DFT results

1. monoclinic ZrO₂ (space group P2₁/c), Zrᵢ, charge +3, spin 1/2, about C1 symmetry, nucleus: Zr with 7 O at 2.01 to 2.26 Å, 2.96 Å from the atom with the most spin: DD-PBE0 on HSE06 geometries (remark: hardly checked against measurements for such a metal; the orbital term is left out, and may be large; the isotropic part lacks core polarization) axial ⁹¹Zr hyperfine coupling b (A∥ = a + 2b) -1.22 MHz